Computed values

Compound, System, Functional, Remark, Result
"Si(100)-(2×1), with one Cl on each dimer atom", "etch step (*Si)2(*SiCl)Si• + HBr(g) → (*Si)2(*SiCl)SiBr + H(g) (the dangling bond taking Br from HBr), 1.18 nm² cell", transition-state theory on HSE06-D3(BJ)//r2SCAN+rVV10 with a CCSD(T) cluster correction, this method missed its lab check on barriers; semilocal DFT tends to lower or remove radicals' barriers, "log10 of the rate of crossing the barrier in s⁻¹ (from the gas at 1 Torr, per free site, 25 °C) -3.7; log10 of the rate of crossing the barrier in s⁻¹ (from the gas at 1 Torr, per free site, 250 °C) -0.4; log10 of the rate of crossing the barrier in s⁻¹ (from the gas at 1 Torr, per free site, 600 °C) 1.6; log10 of the rate constant of crossing the barrier in s⁻¹ (from the adsorbed state, 25 °C) 1.9; log10 of the rate constant of crossing the barrier in s⁻¹ (from the adsorbed state, 250 °C) 6.7; log10 of the rate constant of crossing the barrier in s⁻¹ (from the adsorbed state, 600 °C) 9.4"
α-quartz SiO2(0001) with 9.7 geminal silanols per nm², "etch step (*O)2SiF2 + NH3(g) → (*O)SiF2(NH2) + *OH (NH3 breaking the Si-O back bond), 1.44 nm² cell", transition-state theory on r2SCAN+rVV10, this method missed its lab check on barriers; a higher saddle may lie on the way, "log10 of the rate of crossing the barrier in s⁻¹ (from the gas at 1 Torr, per free site, 250 °C) -8.0; log10 of the rate of crossing the barrier in s⁻¹ (from the gas at 1 Torr, per free site, 600 °C) -4.2; log10 of the rate constant of crossing the barrier in s⁻¹ (from the adsorbed state, 25 °C) -17.2; log10 of the rate constant of crossing the barrier in s⁻¹ (from the adsorbed state, 250 °C) -5.2; log10 of the rate constant of crossing the barrier in s⁻¹ (from the adsorbed state, 600 °C) 1.2"